| compound | space group | theory | remark | result |
|---|---|---|---|---|
| hafnium zirconium boride Hf2ZrB6 | P6/mmm | r²SCAN | - | average partial charge on hafnium by Bader partitioning 1.68 e; average partial charge on zirconium by Bader partitioning 1.64 e; average partial charge on boron by Bader partitioning -0.84 e |
| vanadium cobalt iridium silicide V2CoIrSi2 | Pm | HSE | - | calculated minimum vertical gap between the valence and conduction bands 1.22 eV; calculated E_gap with SO coupling 1.12 eV; calculated smallest direct gap including spin–orbit coupling (SOC) 1.16 eV |
| CuMn3Cr2(PO4)6 | P1 | r2SCAN+U | - | formation energy per atom -2.2 eV/atom |
| ordered W0.5Mo0.5 | P21/m | r²SCAN | - | compression modulus 297 GPa |
| titanium gold silicide Ti2AuSi2 | P4/mbm | r²SCAN | - | compression modulus 158 GPa |
| intermetallic La2Au3Ga4Sn | P-4m2 | r²SCAN | - | average Bader volume of La 22.9 Å³; average Bader volume of Au 26.0 Å³; average Bader volume of Ga 16.6 Å³; average Bader volume of Sn 24.0 Å³ |
| intermetallic YNiGa5 | P4/mmm | r²SCAN | metallic, and in good metals electrons carry most of the heat | electron thermal conductivity k_e at 300 K (WF law) 44 W/m·K; Pugh's ductility index (B/G) 1.90; speed of sound (longitudinal) 4.71 km/s; transverse elastic wave velocity v_t 2.62 km/s; mean sound velocity v_m 2.92 km/s; θ_D 336 K; lower limit of lattice thermal conductivity 0.83 W/m·K |
| intermetallic Fe7Ga3 | C2/m | r²SCAN | - | Fe 3d partial density of states at the Fermi level per eV per Fe atom 0.43; Ga 4s partial density of states at the Fermi level per eV per Ga atom 0.036; Ga 4p partial density of states at the Fermi level per eV per Ga atom 0.23 |
| rubidium copper cadmium sulfide RbCuCdS2 | Cmme | r2SCAN+rVV10 | - | splitting of the top two valence bands 0.09 eV |
| silver technetium iodide Ag2TcI6 | R-3 | r2SCAN+rVV10 | - | V_zz(I) 38.2 ×10²¹ V/m²; asymmetry parameter η of the I EFG tensor 0.17; I quadrupolar coupling constant C_Q (absolute value) 635 MHz; highest nuclear quadrupole resonance frequency of iodine 189 MHz |
| HgAsO3 | P-31m | r²SCAN | - | calculated minimum vertical gap between the valence and conduction bands 2.10 eV; calculated E_gap with SO coupling 1.85 eV |
| potassium sodium thorium fluoride K2NaThF8 | Pmmm | HSE | - | largest absolute integrated magnetization in any F atomic sphere 0.48 μB |
| intermetallic Ti4Ru3Al | Pmmm | r²SCAN | - | formation energy per atom -0.7 eV/atom |
| lanthanum niobium oxide LaNb2O6 | C2/m | r²SCAN | - | Nb quadrupolar coupling constant C_Q (absolute value) 36.0 MHz; highest nuclear quadrupole resonance frequency of niobium 5.68 MHz |
| LiAt·H2O | Pmma | r2SCAN shifted to the HSE06 gap+SOC | - | refractive index in the long-wavelength limit 1.97; ion-clamped dielectric constant 3.90; n at 589 nm 2.06; long-wavelength birefringence 0.083; birefringence at 589 nm 0.092; V-number 15 |
| magnesium manganese bromide MgMnBr4 | P2/m | r2SCAN+U+rVV10 | - | NN Mg–Br separation 2.67 Å; NN Mn–Br separation 2.69 Å |
| lithium barium thulium telluride LiBaTmTe3 | Cmcm | r2SCAN+rVV10 | - | volume per atom 31 Å³/atom |
| LN-type ZnSnO3 | - | r²SCAN | - | DOS effective mass m_d* of the conduction band 0.23 m_0; effective density of states in the conduction band at 300 K 2.7e+18 cm⁻³; splitting between the lowest and second-lowest conduction bands 4.43 eV; hole eff. mass 3.4 m_0; effective hole mass for density of states calculations 7.3 m_0; VB effective density of states at 300 K 5e+20 cm⁻³ |
| intermetallic Sc6Fe5Al7 | P63/mcm | r²SCAN | - | Sc 3d PDOS per atom integrated over occupied states 1.8; occupied Sc 3d band center relative to the Fermi level -1.62 eV; Fe 3d PDOS per atom integrated over occupied states 6.8; occupied Fe 3d band center relative to the Fermi level -2.39 eV; Al 3p PDOS per atom integrated over occupied states 2.7; occupied Al 3p band center relative to the Fermi level -2.86 eV |
| intermetallic YMg2Cu2 | I4/mmm | r²SCAN | - | V_zz(Y) 4.96 ×10²¹ V/m²; asymmetry parameter η of the Y EFG tensor 0.00; V_zz(Mg) -0.83 ×10²¹ V/m²; asymmetry parameter η of the Mg EFG tensor 0.00; Mg quadrupolar coupling constant C_Q (absolute value) 4.00 MHz; highest nuclear quadrupole resonance frequency of magnesium 1.20 MHz |
| CsK2Fe3(P2O7)2Cl | P-1 | r2SCAN+U | - | DOS effective mass m_d* of the conduction band 22 m_0; effective density of states in the conduction band at 300 K 2.5e+21 cm⁻³; energy separation to the next conduction band of the same spin 0.04 eV; effective hole mass for density of states calculations 17 m_0; VB effective density of states at 300 K 1.8e+21 cm⁻³; energy separation to the next valence band of the same spin 0.09 eV |
| barium copper cadmium sulfide Ba2Cu2Cd2S5 | C2/m | r²SCAN | - | Cu quadrupolar coupling constant C_Q (absolute value) 57.1 MHz; highest nuclear quadrupole resonance frequency of copper 28.5 MHz; V_zz(Cd) -6.20 ×10²¹ V/m²; asymmetry parameter η of the Cd EFG tensor 0.99 |
| lithium tantalum sulfide Li3TaS4 | P-43m | r2SCAN+rVV10 | - | m_e* 1.90 m_0 |
| CaTi3O(PO4)3 | P21/m | r2SCAN+U | - | magnetic moment per atom 0.1 μB/atom |